When the gas-phase protolysis Ru(MeCp)2 + HCOOH → Ru(HCOO)(MeCp) + MeCpH (MeCpH: 1-methylcyclopentadiene) is calculated with ωB97X-D3(BJ), the Ru–C interatomic distance for the bond that reacts in the first reactant is 2.16 Å, the Mayer's bond order for the reacting ruthenium-carbon bond in the first-listed reactant is 2.42, the Hirshfeld charge of Ru in the first reactant is 0.30 e, the r(H-O) for the reacting bond of reactant 2 is 0.97 Å and the second-reactant Mayer bond order for the H–O bond that undergoes reaction is 0.95.